Simulation summary

gadolinium and silicon co-doped monoclinic ZrO2 (P21/c) on 6.25% and 3.12% of cation sites respectively, with 1.56% of O sites vacant for charge compensation, zero external stress, random alloy modelled by one Zr29Gd2SiO63 SQS by r2SCAN+rVV10 (remark: not checked against measurements) -> shortest edge of the pseudocubic cell 5.167 Å, middle edge of the pseudocubic cell 5.201 Å, longest edge of the pseudocubic cell 5.363 Å
reactant complex of the gas-phase reaction Ru(C2H5)Cp(CO) + Si(OOH)(OSiH3)3 → RuH(OOSi(OSiH3)3)(C2H5)Cp(CO), singlet; second reactant: a molecular model of a hydroperoxide; surface modeled: silica by PBE0-D3(BJ)//ωB97X-D3(BJ) (remark: not checked against measurements) -> enthalpy at 298 K relative to the separated reactants -46.7 kJ/mol
otherwise clean (001) surface of GaAs in the β2(2×4) structure, reaction AsH3(g) + CH3* → AsH2* + CH4(g) (exchange with a surface group; the molecule's H atom bonds to the surface group's C atom, and the rest of the molecule stays on the surface) at a surface Ga atom at the trench's edge, H bonded to a neighbouring As, A = 2.55 nm² per cell by r2SCAN+rVV10 -> H-C distance at the transition state (a bond that the reaction forms) 1.40 Å, As-H distance at the transition state (a bond that the reaction breaks) 1.88 Å, Ga-C distance at the transition state (a bond that the reaction breaks) 2.18 Å, lower bound on the transition state's imaginary frequency 1168 cm-1
4H-SiC, Cr substituting for Si (CrSi), 4H polytype, charge 0, spin 1, on the quasi-cubic site of Si, about C3v symmetry, nucleus: Cr with 4 C at 1.94 to 1.97 Å, part of the defect and with the most spin by HSE06 hybrid DFT (remark: transition-metal guests' couplings missed their lab check; the orbital term is left out, and may be large) -> isotropic ⁵³Cr hyperfine coupling a 16.4 MHz, axial ⁵³Cr hyperfine coupling b (A∥ = a + 2b) -1.25 MHz
Al2SiO5 glass, reaction Si-O + H2O → Si-OH + H-O of one molecule with one Si-O bond, for one 1.57 Å Si–O bond chosen for a low-energy transition state, attacked Si bonded to 4 O, leaving O bonded to 1 Si and 1 Al with a bond angle of 147° by transition-state theory on r2SCAN+rVV10 (remark: not checked against measurements; a learned potential made the glass; other bonds change too; may be several orders of magnitude too high; the search is unsure in glasses with a metal; the attacked bond doesn't fully break; no tunnelling or back reaction) -> log10 of the rate per bond in s⁻¹ (in equilibrium with the gas at 1 bar, 25 °C) 1.8
Sc–Kr pair (neutral atoms, isolated), lowest-energy electronic solution found, classical scattering integral over the repulsive part of the pair potential, Kr impact on Sc at rest, energy as E_lab by scalar-relativistic r2SCAN (remark: not checked against measurements) -> nuclear stopping cross section (at 286 eV) 564 eV Å², nuclear stopping cross section (at 859 eV) 983 eV Å², nuclear stopping cross section (at 2864 eV) 1600 eV Å², nuclear stopping cross section (at 8592 eV) 2330 eV Å²
Ga in place of Zn at the 180° domain wall on (11-20) in wurtzite ZnO, the armchair inversion boundary, charge +1, one defect per 116 Å² of wall by PBEsol on r2SCAN+rVV10 geometries (remark: not checked against measurements; uncorrected for its images' field, which can attract the wall) -> binding energy to the wall (positive if they attract) 0.031 eV, size of its energy difference between the two domains 0.003 eV
amorphous InGaZnO4 generated with a cooling rate of 3 K/ps, Ga atom (with a share of the trapped electrons; neighbours O at 1.88, 1.94 and 1.97 Å; nearest metal Zn at 2.44 Å; 1.76 Å from the defect) at an O vacancy (charge 0; the missing O was bonded to 1 In, 1 Ga and 2 Zn; nearest metals Zn at 1.7 Å, Ga at 1.8 Å, Zn at 2.3 Å, In at 2.4 Å and Zn at 2.9 Å) by LAK on r2SCAN geometries (remark: such values missed their lab check; a learned potential made the glass; the sign means little, as η is near 1) -> quadrupole coupling C_Q of ⁷¹Ga 28.8 MHz, field-gradient asymmetry η 0.97
single Au adatom on α-cristobalite SiO2(101) with 4.9 single silanols per nm², unreacted with the surface by HSE06+D3(BJ)//r2SCAN+rVV10 (remark: the same calculation in r2SCAN+rVV10 missed its lab check) -> binding energy against the free atom (positive if bound) 0.34 eV
Rh thermal ALD on Rh(111) with RhF6 as the precursor and CH3OH as the co-reactant, doses: 10 Pa for 2 s then 100 Pa for 10 s, with 5 s purges by a mean-field microkinetic model on rev-vdW-DF2 (worse than guessing on published processes) (remark: this model missed its lab check; saturation is unsure, as dense layers rebuild the surface; the precursor may go on decomposing, so the real window may end far lower; the film may be impure; by-products leave only because the model's crowding weakens their binding; the window has gaps) -> highest temperature of the ALD window (scanned from 50 to 400 °C) 350 °C
an isolated pair of neutral Tc and Os atoms, lowest electronic state found, relative to the separate atoms by scalar-relativistic ωB97M-V (remark: not checked against measurements; lacks spin-orbit coupling, which matters here) -> interaction energy (1.1 Å apart) 136.9 eV, interaction energy (1.2 Å apart) 80.67 eV, interaction energy (1.3 Å apart) 46.30 eV, interaction energy (1.4 Å apart) 25.37 eV, interaction energy (1.5 Å apart) 12.84 eV, interaction energy (1.6 Å apart) 5.527 eV
2×1-reconstructed clean Si(001), reaction AsH3(g) → AsH2* + H* (dissociative adsorption; AsH2 goes to the Si atom and H to the Ge atom) at neighbouring atoms of two dimers in one row (bare Si and bare Ge), 2.36 nm² slab cell by RPBE//r2SCAN+rVV10 (remark: r2SCAN+rVV10 missed its lab check on barriers; a state with two lone dangling bonds may have a lower, spin-polarized form) -> activation barrier (from the adsorbed state) 0.42 eV, transition-state energy (relative to the separated reactants) 0.04 eV, reverse barrier 1.09 eV
O2 surface species on NiSi(010) with Ni and Si in the outermost layer (axis lengths b < a < c) by r2SCAN+rVV10//rev-vdW-DF2 (remark: the same calculation in rev-vdW-DF2 missed its lab check on binding energies; some starts fell apart, so it may be short-lived) -> harmonic free energy of adsorption at 10 Pa (200 °C) -2.21 eV, harmonic free energy of adsorption at 10 Pa (300 °C) -1.96 eV, harmonic free energy of adsorption at 10 Pa (400 °C) -1.72 eV
bare m-HfO2(-111) surface, C atom (in C6H16NSi; bonded to H, N and 2 C; one of 2 alike) of reacted SiH3(NiPr2) (split into C6H16NSi (on O) and H (on Hf)), coverage 0.76 × 10¹⁴ cm⁻² by PBEsol ΔSCF on r2SCAN+rVV10 geometries (remark: its lab check passed, but had no case like this; other products may be lower) -> core-level C 1s binding energy (from the vacuum level of the adsorbate-free surface, calibrated to one measured line) 291.14 eV
beta-Ga2O3, C interstitial (C_i), N↑ − N↓ equivalent to 0 μB at q = 0 and 1 μB at q = -1, higher-lying local minimum at q = 0 by HSE06 hybrid DFT (remark: a lower electronic state was found; one vibration describes it poorly; such values missed their lab check) -> Huang Rhys factor (charge 0, from the geometry of charge -1) 32, effective phonon energy (charge 0, along the 0/-1 configuration coordinate) 51 meV, effective phonon energy (charge -1, along the 0/-1 configuration coordinate) 60 meV
diamond cubic Si (Fd-3m, #227), C–Te complex (CSi–TeSi), charge +1, C3v symmetry, atom: the defect's C, with 3 Si as neighbours by r2SCAN meta-GGA -> single-atom (Einstein) wavenumber (stiffest axis, with all other atoms held) 647 cm-1, single-atom (Einstein) wavenumber (middle axis, with all other atoms held) 641 cm-1, single-atom (Einstein) wavenumber (softest axis, with all other atoms held) 342 cm-1
Mo3Al (Pm-3n), F trapped at a vacancy of Mo by r2SCAN meta-GGA (remark: not checked against measurements) -> log10 of the vacancies per host atom needed to trap half of the F (100 °C) -43.5, log10 of the vacancies per host atom needed to trap half of the F (400 °C) -24.5, log10 of the vacancies per host atom needed to trap half of the F (800 °C) -15.7
ScHCl (R-3m, #166), r2SCAN-relaxed structure by HSE06 hybrid DFT (remark: without dispersion, so weakly bound layers or chains may lie too far apart) -> ballistic conductance per area (across the (0001) plane) 0.00778 ×10¹⁵ S/m², ballistic conductance per area (across the (10-10) plane) 0.101 ×10¹⁵ S/m², ballistic conductance per area (across the (11-20) plane) 0.101 ×10¹⁵ S/m², ballistic conductance per area (across the (10-11) plane) 0.101 ×10¹⁵ S/m²
AlTi4N3 (P63/mmc), r2SCAN structure by r2SCAN + Boltzmann transport with a constant mean free path (remark: not checked against measurements) -> transverse orbital magnetoresistance Δρ/ρ (averaged over three axes, with field times mean free path at 100 T nm) 4.9 %, transverse orbital magnetoresistance Δρ/ρ (averaged over three axes, with field times mean free path at 1000 T nm) 120 %, longitudinal orbital magnetoresistance Δρ/ρ (averaged over three axes, with field times mean free path at 100 T nm) 1.2 %, longitudinal orbital magnetoresistance Δρ/ρ (averaged over three axes, with field times mean free path at 1000 T nm) 21 %
GeH(GeH3)2–OH + HCl reaction in water (Ge–O cleavage, cluster model of Ge), 3 extra explicit H2O, [preassociated etchant] = 1 M, associative alternative to the lowest-energy path found by PBE0-D3(BJ)/SMD//B3LYP-D4 (remark: this method missed its lab check; rough, as a constrained structure stands in for a saddle) -> Gibbs energy barrier at 25 °C (largest rise from the reactants or any minimum reached first) 35.3 kJ/mol
GaN with 16.7% cation-site Y doping in the layered-hexagonal (h-BN-type) phase, layers held planar, on a wurtzite-phase (0001) template at +1% epitaxial strain, single quasirandom Ga40Y8N48 supercell by HSE06 on r2SCAN+rVV10 geometries (remark: this method missed its lab check) -> calculated band gap (counting any defect levels) 2.72 eV
hydrogen-covered Si(001)-(2×1) surface, apart from the reaction site, with one tin atom in the nearest equivalent top-layer site that has no bond to the reaction site, reaction SiH2Cl2(g) → SiH2Cl* + Cl* (dissociative adsorption) at the two atoms of one dimer (bare Si and bare Si), 2.36 nm² slab cell by r2SCAN+rVV10 (remark: this method missed its lab check on barriers) -> activation barrier (from the adsorbed state) 0.05 eV, transition-state energy (relative to the separated reactants) -0.35 eV, reverse barrier 2.07 eV, overall barrier (largest rise from any state to a later one) 0.05 eV
dissociative electron ionisation of isolated Al(OH2) (products: Al⁺, H2O, 2 e⁻) by CCSD(T)//ωB97X-D3(BJ) (remark: not checked against measurements; a structure keeps a stray imaginary mode; the neutral has a lower form) -> thermochemical threshold energy at 0 K 6.28 eV
O vacancy with 2 added H atoms near the amorphous Al2O3/amorphous InGaZn4O7 interface, a-Al2O3 side of interface 1, d = 0.7 Å by r2SCAN meta-GGA (remark: one site in one model; includes a wider rearrangement of the stack; a lower structure may be missing; the passivant doesn't stay bonded at the defect; not checked against measurements) -> binding energy (positive if bound) relative to 2 free H atoms (Fermi level at the VBM of amorphous InGaZn4O7) 8.56 eV, binding energy (positive if bound) relative to 2 free H atoms (Fermi level at mid-gap of amorphous InGaZn4O7) 7.24 eV, binding energy (positive if bound) relative to 2 free H atoms (Fermi level at the CBM of amorphous InGaZn4O7) 5.92 eV
tungsten at the coincidence-lattice interface of molybdenum (110) with the oxygen-terminated (0001) face of α-quartz SiO2, A = 1.19 nm² per solute, coincidence lattice of 17:6 surface meshes, azimuthal rotation 4.7°, SiO2 strained by -0.9% and -4.3% by DFT (PBEsol) (remark: the same calculation in r2SCAN missed its lab check; an idealized interface, with no sites tried inside the SiO2; the partner has distorted; the conductor would break within itself first; the fracture surfaces are metastable; the bare oxygen-rich face may have a lower form) -> Rice-Wang change in the work of separation per solute atom (negative if embrittling) (solute on the Mo fracture surface) 0.02 eV
acid dissociation [CdCl(H2O)5]⁺(aq) ⇌ [CdCl(OH)(H2O)3](aq) + H2O + H⁺(aq) by r2SCAN-D4/SMD//B3LYP-D4 with no outer waters and a literature proton hydration energy (remark: the same calculation in ωB97M-V/SMD missed its lab check; the method's mean absolute error on like measurements is 4.0 log units) -> pKa at 25 °C 10.7
MgNi2Sn (Fm-3m, #225), r2SCAN-relaxed structure by PBEsol + Boltzmann transport with a constant mean free path (remark: the same calculation in r2SCAN missed its lab check) -> ordinary weak-field Hall coefficient at 295 K (negative if electron-like) 0.607 ×10⁻¹⁰ m³/C
gas-phase reaction Ag(C5Me5) → Ag + C5Me5 by a collision-limit estimate on ωB97M(2)//PBE0-D3(BJ) (remark: not checked against measurements) -> log10 of an upper bound on the high-pressure rate constant in s⁻¹ (200 °C) 4.2, log10 of an upper bound on the high-pressure rate constant in s⁻¹ (300 °C) 6.4, log10 of an upper bound on the high-pressure rate constant in s⁻¹ (400 °C) 8.0
bare Ru(0001), surface Ru atom (bonded to 9 Ru, and to Ru of the adsorbate; level with the adsorbate-free surface's top heavy atom; one of 2 alike) beside reacted (benzene)(1,3-cyclohexadiene)ruthenium (split into C12H13Ru (on Ru) and H (on Ru)), coverage 0.99 per nm² by r2SCAN on r2SCAN+rVV10 geometries (remark: other products may be lower) -> Bader charge of Ru (ground state) 0.02 e, Bader charge of Ru (with the core hole, counting its charge) -0.26 e
the gas-phase ion-pair formation e⁻ + CF3OCHF2 → CHF2OCF2⁺ + F⁻ + e⁻, parent molecule: difluoromethyl trifluoromethyl ether by B2GP-PLYP-D3(BJ)//ωB97X-D3(BJ) (remark: not checked against measurements) -> thermochemical threshold energy at 0 K 9.77 eV
amorphous In-Ga-Zn oxide (In:Ga:Zn = 4:2:3), In atom (bonded to 5 O; to 6 O without the defect; 2.51 Å from the defect) at an O vacancy holding one H (charge +1; as H on metal; the missing O was bonded to 3 In; nearest metals In at 2.0 Å, In at 2.5 Å, Zn at 2.8 Å, In at 2.9 Å and In at 3.3 Å) by HSE06 on r2SCAN geometries (remark: such values missed their lab check, which had only other elements; a learned potential made the glass) -> quadrupole coupling C_Q of ¹¹⁵In 305 MHz
wurtzite GaN (P63mc), vacancy of N, in its lowest form at each charge by HSE06 hybrid DFT (remark: not checked against measurements) -> lowest principal value of the elastic dipole (positive if it expands the crystal) (charge +1, Fermi level at the valence band top) -2.2 eV, middle principal value of the elastic dipole (positive if it expands the crystal) (charge +1, Fermi level at the valence band top) -0.3 eV, highest principal value of the elastic dipole (positive if it expands the crystal) (charge +1, Fermi level at the valence band top) -0.3 eV